Calculated properties

Within r²SCAN+SOC, C10H16BrCuN4Se2 [C2/c] is found to have a SOC-induced valence-band spin splitting of 0.00 meV, a linear spin-splitting coefficient for holes of 0.00 eV Å, a CB spin splitting of 0.00 meV and a conduction-band spin-splitting coefficient α of 0.00 eV Å. triclinic SrCuZn(PO4)2 [P-1, No. 2] was studied in r²SCAN+U, where its absolute value of the nuclear quadrupole coupling constant of copper equals 95.7 MHz, its highest nuclear quadrupole resonance frequency of copper equals 47.9 MHz, its electric field gradient (EFG) V_zz at zinc nuclei equals -6.37 ×10²¹ V/m², its electric field gradient asymmetry η at the zinc nucleus equals 0.33, its absolute value of the nuclear quadrupole coupling constant of zinc equals 18.8 MHz and its highest nuclear quadrupole resonance frequency of zinc equals 5.53 MHz.